DFT results

initially bare RuO2(110), after replacing 7.7 O per nm² by 2 Cl each, 1.18 nm² cell
functional: r2SCAN+rVV10
remark: a rebuilt layer, which a real surface needn't reach; from a provisional projection; its electronic state is in doubt
average Cl–Ru ICOHP of added Cl bonded to 2 Ru: -2.87 eV
mean Cl-Ru bond order (ICOBI) for added Cl bonded to 2 Ru: 0.45